Simulation summary

r2SCAN gives AuInGeO4 (I-4) (on the lattice of AgInGeO4) a calculated band gap of 0.0 eV.
r²SCAN+rVV10 predicts that Hf3MnP4 (P3m1) has a V/N of 16 A^3/atom.